Computed values

ordered InP$_{0.2}$As$_{0.6}$Sb$_{0.2}$ (R3m, #160) was studied in PET-OMat-S+D3(BJ) (machine-learned potential), where its E$_f$ equals -0.1 eV atom⁻¹.

Within r2SCAN+D3(BJ), Rb$_2$N$_3$I (P4/mbm, #127) is found to have an E$_f$ of -0.8 eV atom⁻¹.

Hf8CuRuRh2 (I4/mmm) was studied in PET-MAD-S 1.6 (machine-learned potential), where its E$_f$ equals -0.5 eV atom⁻¹.

Within r2SCAN meta-GGA, Ca$_2$ScTaO$_6$ (P4/mmm, #123) is found to have an E$_f$ of -3.3 eV atom⁻¹.

ZrTiAg (I4mm, #107) (+1% uniaxial strain parallel to [100]) was studied in HSE06 hybrid DFT, where its volume per atom equals 19 Å³/atom.

ordered Hg$_{0.5}$Zn$_{0.5}$PbTe$_2$ (C2/m, #12) was studied in HSE06 hybrid DFT (remark: doubtful), where its theoretical band gap E$_g$ equals 0.3 eV.

Hf$_2$ZrAgN (P4/mmm, #123) was studied in PET-OMat-S (machine-learned potential), where its volume per atom equals 17 Å³/atom.

Within rMS-RPBEl, Y$_2$NiIn (P4/mmm, #123) (remark: doubtful) is found to have an average v$_F$ of 4.374 10⁵ m/s.

Within SCAN+rVV10, Mg$_4$LaAg (P4/mmm, #123) (remark: doubtful) is found to have a density of states within about 0.2 eV of the Fermi energy of 0.509 states/eV per atom.

ordered Hf$_{0.5}$Ti$_{0.5}$Ru (P4/mmm, #123) was studied in DFT (PBEsol), where its E$_f$ equals -0.7 eV atom⁻¹.

In experiments on unstrained AlN (P63mc), the electron mobility is 426 cm²/(V s). In experiments on unstrained AlN (wurtzite, P63mc), the hole mobility is 14 cm²/(V s) (highest value). Within PBEsol on HSE06 bands with spin–orbit coupling, wurtzite AlN (P63mc) (+2% uniaxial strain along [0001]) is found to have a μ$_n$ (directional avg., T = 300 K) of 990.0 cm2/V·s, an electron mobility along the stress direction at 300 K of 849.7 cm2/V·s, an average electron mobility perpendicular to the stress at 300 K of 1060 cm2/V·s, a μ$_h$ (300 K, directional average) of 25.05 cm2/V·s, a hole mobility along the stress direction at 300 K of 41.67 cm2/V·s and a 300 K mobility of holes averaged over directions perpendicular to the stress of 16.75 cm2/V·s.

Within HSE06+BSE, LaInO$_3$ (P6$_3$/mmc, #194) is found to have a n$_{BSE}$(589 nm) of 2.106.

Within r2SCAN+rVV10, Ba$_2$SbAsO$_6$ (Fm$\bar{3}$m, #225) is found to have an E$_f$ of -2.2 eV atom⁻¹.

Within HSE06 hybrid DFT, VAuGa (P-62m) (remark: not the ground state) is found to have an E$_f$ of -0.3 eV atom⁻¹.

Cs2Na2MgZnO4 (C2) was studied in DFT (PBEsol), where its volume per atom equals 16 Å³/atom.

Within DFT (PBEsol), ordered Ga$_{0.25}$Al$_{0.75}$P$_{0.5}$Sb$_{0.5}$ (R3m, #160) ([11$\bar{2}$0], [1$\bar{1}$00] shear strain component = +3.6%) is found to have an energy difference ΔE with respect to the unstrained lattice of 3.030 meV per atom and a τ$_{shear}$ of 1.219 GPa.

TaMnRu2 (P4/mmm) was studied in r2SCAN-L (remark: doubtful: it includes the strain energy of another functional's geometry), where its E$_f$ equals -0.3 eV atom⁻¹.

Within rev-vdW-DF2, Mn5As (Cmmm) (on the lattice of Co5As) (remark: doubtful) is found to have a density of states within about 0.2 eV of the Fermi energy of 0.931 states/eV per atom, an electron spin polarization in an energy window around E$_F$ of 5.90 % and a largest local spin magnetic moment μ$_{spin}$ of 2.092 Bohr magnetons.

Ba2LaRuO6 (R-3) (-1.5% equibiaxial strain in (0001)) was studied in r2SCAN meta-GGA (remark: not the ground state), where its net magnetization equals 0.3 μ_B/atom.

Au$_2$N$_2$C$_2$SO (Pm, #6) was studied in DD-r2SCANH, where its theoretical band gap E$_g$ equals 3.4 eV.

Ca6SnSe2S6 (Fm-3m) was studied in PET-OMat-S (machine-learned potential), where its longitudinal sound speed in the polycrystalline material equals 5.412 km s⁻¹, its S-wave velocity of the polycrystalline material equals 3.233 km s⁻¹ and its Debye temperature from elastic constants equals 361.1 K.

Within r2SCAN meta-GGA, In3AlN2SbP (Cm) is found to have a volume per atom of 21 Å³/atom.

Within r2SCAN meta-GGA, ordered Hg$_{0.75}$Zn$_{0.25}$Se$_{0.25}$S$_{0.5}$Te$_{0.25}$ (Cm, #8) is found to have an avg. distance from S to its 4 NNs of 2.547 angstrom and an avg. distance from Se to its 4 NNs of 2.633 angstrom.

Within r2SCAN+D3(BJ)-ATM, PdSe2Br6 (P-1) (at 4 GPa) is found to have a theoretical band gap E$_g$ of 1.0 eV.